With r2SCAN, we obtain for ordered LaSe1.5S0.5 (space group #44) a formation energy referenced to the Immm phases of LaSe2 and LaS2 of 27.99 meV/atom.